crystal; case; theory; remark; result
InAs (F-43m) with 6.25% of the In atoms replaced by Mg (1.1×10²¹ cm⁻³); periodic array of neutral dopants, at the undoped r2SCAN+rVV10 lattice, no spin-orbit coupling; TASK on r²SCAN geometries; not checked against measurements; "energy of the VBM above the Fermi level for the undoped host at the same hole concentration, assuming rigid bands 0.292 eV; rigid-band density of states at the Fermi level of the undoped host at the same hole concentration 6.1e+21 per eV per cm³"
an isolated pair of neutral P and Hf atoms; lowest electronic state found, classical scattering by the repulsive part of the potential, by centre-of-mass energy; scalar-relativistic LDA; not checked against measurements; "transport cross section at 100 eV 3.91 Å²; transport cross section at 300 eV 2.42 Å²; transport cross section at 1000 eV 1.26 Å²; transport cross section at 3000 eV 0.649 Å²"
P(ads) as an atomic adsorbate on Al-terminated Al3Ta(110); -; optB88-vdW//rev-vdW-DF2; the same calculation in rev-vdW-DF2 missed its lab check; formation energy ΔEf with respect to gaseous PH3 and H2 -0.94 eV
Zn_Al defect 2.7 Å beneath the Al-terminated (110) surface of γ-TiAl; indices of the four-atom cell; rev-vdW-DF2; -; "Zn height above the topmost atoms of the clean surface -2.76 Å; Zn displacement from the ideal lattice site 0.03 Å; Zn–Al nearest-neighbour distance 2.73 Å; Zn–Ti nearest-neighbour distance 2.84 Å; q_Bader(Zn) -1.01 e; maximum atomic displacement d_max in the host 0.03 Å"
an isolated pair of neutral Ti and Br atoms; lowest electronic state found, spin-unrestricted; scalar-relativistic r²SCAN; -; "difference between the numbers of majority- and minority-spin electrons at 0.6 Å 1; difference between the numbers of majority- and minority-spin electrons at 0.7 Å 1; difference between the numbers of majority- and minority-spin electrons at 0.8 Å 1; difference between the numbers of majority- and minority-spin electrons at 0.9 Å 1; difference between the numbers of majority- and minority-spin electrons at 1 Å 5; difference between the numbers of majority- and minority-spin electrons at 1.1 Å 5"
gas-phase oxidative addition of NH3 to Ir(CH2CHCH2)(CO)3 to form IrH(CH2CHCH2)(NH2)(CO)3; -; transition-state theory with Eckart tunneling on ωB97M-V//ωB97X-D3(BJ); "this method missed its lab check on rates; may be far slower at low pressure"; "common logarithm of the high-pressure limiting rate coefficient in cm³ molecule⁻¹ s⁻¹ at 100 °C -38.4; common logarithm of the high-pressure limiting rate coefficient in cm³ molecule⁻¹ s⁻¹ at 200 °C -33.1; common logarithm of the high-pressure limiting rate coefficient in cm³ molecule⁻¹ s⁻¹ at 300 °C -29.5; common logarithm of the high-pressure limiting rate coefficient in cm³ molecule⁻¹ s⁻¹ at 400 °C -27.0"
gaseous Si(NEtMe)(OMe)2; name: (ethylmethylamido)dimethoxosilicon; ωB97M-V//ωB97X-D3(BJ); -; "energy of the optimised cation relative to the vertically ionised molecule -1.63 eV; negative-ion energy change on relaxing from the neutral's geometry -0.85 eV"
Si(100)-(2×1) slab fully F-capped at the dimers, one F per dimer atom; "etch step (*Ge)SiF3 → *GeF + SiF2(g) (SiF2 leaving; once the site has reacted with 2 F2; Ge in place of two of the site's Si neighbours), 1.18 nm² cell"; HSE06-D3(BJ)//r²SCAN+rVV10; "r2SCAN+rVV10 missed its lab check on barriers; other bonds change too; the products lie above the transition state; the saddle covers only part of the step"; "forward activation energy 3.18 eV; overall activation energy with desorption included, taken as the largest climb from any state to a later one 3.39 eV"